DFT results

Task: estimate the DFT-HSE06 result for a pair made of substitutional Cl on the C site and substitutional P on the C site in 4H-SiC (4H polytype, charge -1, spin 1/2, on the hexagonal site of C and the quasi-cubic site of C, about C1 symmetry, nucleus: Cl with 2 Si at 2.13 to 2.38 Å, part of the defect, 2.38 Å from the atom with the most spin) (remark: probably depends on the cell's size).
Answer: ³⁵Cl quadrupole coupling constant -22.5 MHz, electric field gradient asymmetry parameter 0.61, net unpaired spin inside the atomic Voronoi polyhedron 0.022 electrons, s contribution to the site's PAW-sphere spin magnetisation 0.004 electrons, N_p↑ − N_p↓ in the atom's PAW sphere 0.009 electrons and d-projected spin magnetization within the atom's PAW sphere 0.003 electrons

Task: estimate the PBEsol on HSE06 geometries result for a pair made of substitutional Cl on the O site and substitutional Si on the Al site in corundum (Al2O3) (charge +1, spin 1/2, about C1 symmetry, nucleus: Cl with 3 Al at 2.12 to 2.23 Å and 1 Si at 2.38 Å, part of the defect, 2.38 Å from the atom with the most spin) (remark: this charge is never the stable one; the sign means little, as η is near 1).
Answer: ³⁵Cl quadrupole coupling constant 13.6 MHz